Calculated properties

freestanding (100)-oriented nonpolar Pbcn HfO2 thin film with a thickness of 6 cation layers, indexed on a 4.9 × 5.7 × 5.2 Å cell, at +1.5% biaxial strain, bare; one-shot HSE06 on r2SCAN+rVV10 orbitals and geometries (remark: this method missed its lab check; the k-mesh can miss a band edge); ionisation energy (from the bulk band edge, mean of both faces) 8.86 eV
vacuum-separated ZrO2 (001) slab containing 12 cation planes and constructed from the non-centrosymmetric orthorhombic structure (space group Pca2_1), polar axis c, with 2 H2O taken up on each face and 1 × (H⁺ taken off on the positive face and H⁺ added on the negative face) per 27 Å² cell; r2SCAN+rVV10 (remark: the same calculation in HSE06 missed its lab check; sensitive to the arrangement of H; the k-mesh can miss a band edge); ionisation energy (from the bulk band edge, polarization's positive face) 6.23 eV; ionisation energy (from the bulk band edge, polarization's negative face) 5.29 eV
vacuum-separated Hf0.5Zr0.5O2 (001) slab containing 2 cation planes and constructed from the non-centrosymmetric orthorhombic structure (space group Pca2_1), polar axis c, Hf and Zr in alternate planes, with 2 H2O taken up on each face and 1 × (H⁺ taken off on the positive face and H⁺ added on the negative face) per 26 Å² cell; r2SCAN+rVV10 (remark: the same calculation in HSE06 missed its lab check; sensitive to the arrangement of H; the k-mesh can miss a band edge); ionisation energy (from the bulk band edge, polarization's positive face) 6.07 eV; ionisation energy (from the bulk band edge, polarization's negative face) 6.24 eV